Hf3SnS4Se2Te2, 2D slab by GGA-PBE → E_mix (reference: Sn2S2SeTe and Hf2S2SeTe sheets of the same type) 13.37 meV atom⁻¹